DFT results

1. MoW<sub>3</sub>P<sub>4</sub>Br<sub>4</sub>, freestanding sheet: DFT-PBEsol (remark: doubtful) electron affinity 3.0 eV
2. AlIn3NSb3 (R3m), Se substituting for N, under +1.2% of biaxial strain in the (0001) plane (on the ordered crystal's own axes), 1 in 4: r2SCAN+SOC (remark: doubtful: it includes the strain energy of another functional's geometry) substitutional energy -2.3 eV
3. TiNbO<sub>4</sub>, (100)-oriented slab, ~10 Å slab cut parallel to {110} of the tetragonal parent structure, with Se occupying the outermost O sites: DFT-PBEsol E<sub>vac</sub> − E<sub>F</sub> 5.1 eV
4. Cs<sub>2</sub>HgS<sub>2</sub> (No. 14), Ag-for-Hg substitution, substituted fraction x = 1/6: DFT-PBEsol substitutional energy 1.3 eV
5. GaAl<sub>2</sub>PAs<sub>2</sub> (No. 44), (0 1 0) surface, d<sub>slab</sub> = 12.0 Å: HSE06@PBE calculated E<sub>g</sub> (direct) 2.319 eV
6. rock-salt PbTe (Fm-3m), (110) surface, 11.5 Å film: hybrid DFT (HSE06) valence band maximum below the vacuum level 4.7 eV [lab value: PbTe (Fm-3m): ionisation energy = 5 eV (photoemission threshold)]
7. GeSi3 (R3m), (11-20) surface, 7.8 Å film, hydrogen-capped: hybrid DFT (HSE06) calculated bandgap 1.9 eV
8. Ga2TeSe, sheet: PBE0@PBE calculated bandgap 2.7 eV
9. hafnium silicate (No. 14), (0 0 1) surface, d<sub>slab</sub> = 7.5 Å: HSE06@PBE valence band maximum below the vacuum level 7.1 eV
10. TaNbCN (Cm), (010) surface, 7.5 Å film: DFT-PBE E<sub>vac</sub> − E<sub>F</sub> 4.2 eV
11. GaAl2 (C2/m), (001) surface, 18.8 Å film: revPBE+D3(BJ) (remark: doubtful: it includes the strain energy of another functional's geometry) surface formation energy 1.3 J/m2
12. willemite-II silicon nitride, neutral N vacancy, 28-atom simulation cell, N-rich chemical potentials: DFT-PBE (remark: doubtful) formation energy 5.2 eV